Simulation summary

1. Cu3Si2 (R-3m): AM05 density of states within about 0.2 eV of the Fermi level 0.248 states/eV per atom
2. Sn2La2Sr (P4/mbm), Pb substitutional on Sn, 1 in 12: HSE substitution energy 0.20 eV
3. Mo3Nb2Hf (P4/mmm): GGA-PBEsol density of states within about 0.4 eV of the Fermi level 1.003 states/eV per atom
4. AlGa2N2As(100) surface (Imm2), 6.8 Å film: GGA-PBEsol density of states within about 0.2 eV of the Fermi level 0.101 states/eV per atom
5. Sn4CaO9 (C2): MACE-MPA-0 (machine-learned potential) elastic Debye temperature 290.0 K
6. LiSb3O4Cl2 (Amm2), (110) surface, 3.7 Å film: PBEsol+D3 (remark: doubtful: it includes the strain energy of another functional's geometry) surface energy 0.67 J/m²
7. GaRu2V2 (Cmcm): MS-PBEl (remark: doubtful: it includes the strain energy of another functional's geometry) formation energy -0.42 eV per atom
8. Zn11Sr3 (C2/m), neutral O at an interstitial site, 28-atom cell: TM density of states within about 0.4 eV of the Fermi level 0.367 states/eV per atom
9. NbSmNaKO5 (P4/nmm): MACE-MPA-0 (machine-learned potential) volume 15.6 Å³ per atom
10. Mo5WN3 (P3m1), neutral vacant W site, 36-atom cell: HISS density of states within about 0.4 eV of the Fermi level 0.384 states/eV per atom
11. InAlO3 (R3c): GW (G₀W₀@r²SCAN) computed smallest direct gap 4.468 eV
12. Hf5CN4(110) surface (C2/m), 6.0 Å film: HSE work function 3.39 eV
13. hexagonal WSi2 (P6222), Au substituting for W, 1 in 9: SevenNet-l3i5+D3(BJ) (machine-learned potential) substitution energy 2.77 eV
14. Cu6SrBaO8 (Immm): MACE-MPA-0 (machine-learned potential) shear modulus (Hill average) 36.58 GPa, Young's modulus (Hill average) 94.16 GPa, highest zone-centre vibration of the computed cell 540.0 cm⁻¹, energy of mixing from BaCu3O4 and SrCu3O4 in the Cmmm structure 3.205 meV/atom, Poisson's ratio (Hill average) 0.287, longitudinal speed of sound in a polycrystal 4.875 km/s
15. Nb2Na2Se3S (P3m1), neutral vacant Na site (next to 3 S and 3 Se), 32-atom cell, from the pure elements: GGA-PBEsol formation energy 1.18 eV
16. GaSb (I-4m2): r²SCAN formation energy 0.07 eV per atom [experiment: GaSb (F-43m): formation enthalpy = -41.8 kJ/mol (298 K)]